Computed values

trigonal TcVI$_{6}$ (P31m) / r²SCAN+rVV10 / ΔE$_{f}$ -0.5 eV per atom
tetragonal Rh$_{12}$Fe$_{3}$Ce (P4/mmm) / DFT-r2SCAN / ΔE$_{f}$ -0.2 eV per atom
trigonal Tc$_{2}$SrO$_{8}$ (P$\bar{3}$m1), spin polarization neglected / DFT-PBE / ΔE$_{f}$ -1.9 eV per atom
hexagonal Rh$_{3}$MnNdB (P6/mmm) / DFT-r2SCAN / ΔE$_{f}$ -0.7 eV per atom
orthorhombic IrO$_{2}$H (Pmn2$_{1}$) / r²SCAN+U / ΔE$_{f}$ -0.9 eV per atom
Ba2OsO5 (P4/mmm) / DFT-r2SCAN / ΔE$_{f}$ -2.2 eV per atom
tetragonal W$_{8}$Ta$_{6}$Na$_{3}$H$_{15}$ (I4/mmm) / DFT-r2SCAN / ΔE$_{f}$ -0.1 eV per atom
MgB2C2 (P-3m1) / DFT-PBE / ΔE$_{f}$ 0.0 eV per atom